First-principles data

Q: What does DFT-r2SCAN give for a nickel-on-platinum substitution in Ir2Pt in P-3m1 (site fraction 1/9)?
A: The substitution energy is -0.20 eV.

Q: What does DFT-HSE06 give for Be substituting for Mg in MgZnSi2P4 in I-4 (1 in 5) (remark: doubtful: it includes the strain energy of another functional's geometry)?
A: The substitution energy is 0.42 eV.

Q: What does DFT-PBEsol give for a titanium-on-palladium substitution in BPd2 in Pnnm (site fraction 1/16)?
A: The substitution energy is 0.25 eV.

Task: estimate the DFT-r2SCAN result for Ge substituting for Ga (site 1 of 3) in Ga3AlP2Sb2 in R3m (1 in 12).
Answer: substitution energy 1.36 eV

Q: What does r²SCAN+rVV10 give for a magnesium-on-silver substitution in Ag2F5Mn in C2/c (site fraction 1/8)?
A: The substitution energy is -5.32 eV.

Task: estimate the r²SCAN+D3(BJ)-ATM result for a beryllium-on-copper substitution (5-fold site) in mcbirneyite (copper(II) orthovanadate) (site fraction 1/6).
Answer: substitution energy -3.38 eV

Task: estimate the DFT-HSE06 result for a lithium-on-palladium substitution (next to 10 Pd and 2 Sn) in Pd5Sn in R32 (site fraction 1/20).
Answer: substitution energy -0.81 eV

Task: estimate the DFT-HSE06 result for a magnesium-on-iron substitution in FeRbS2 in Immm (site fraction 1/8) (remark: doubtful: it includes the strain energy of another functional's geometry).
Answer: substitution energy 0.33 eV

Q: What does SevenNet-l3i5 (machine-learned potential) give for a nickel-on-copper substitution (4-fold site) in As4Ca2Cu3Mg in P-4m2 (site fraction 1/12)?
A: The substitution energy is -0.06 eV.

Task: estimate the DFT-PBEsol result for Zr substituting for Al (site 1 of 2) in SrAl4O7 in C2/c (1 in 8).
Answer: substitution energy 1.26 eV

Task: estimate the rVV10 result for a bromine-on-sulfur substitution (site 2 of 3) in In2S3 (indium(III) sulfide) in Pbam (site fraction 1/24) (remark: doubtful).
Answer: substitution energy 0.27 eV

Task: estimate the PET-OMAD-S (machine-learned potential) result for an indium-on-aluminum substitution (next to 8 Al and 4 Cu) in Al7Cu in Cm (site fraction 1/42).
Answer: substitution energy 0.56 eV

Task: estimate the r²SCAN+SOC result for N substituting for C (site 6 of 8) in W3Si5C8 in Pm (1 in 16) (remark: doubtful: it includes the strain energy of another functional's geometry).
Answer: substitution energy -1.02 eV

Task: estimate the r²SCAN+D3(BJ)-ATM result for a gallium-on-indium substitution (site 2 of 4) in HgIn4P4S in R3m (site fraction 1/16).
Answer: substitution energy -0.15 eV

Task: estimate the DFT-PBEsol result for Ta substituting for Pt in VPt3 in Pm-3m (1 in 24).
Answer: substitution energy -0.32 eV

Q: What does MS1 give for a fluorine-on-carbon substitution in Al2CNb3 in P4132 (site fraction 1/4)?
A: The substitution energy is -0.28 eV.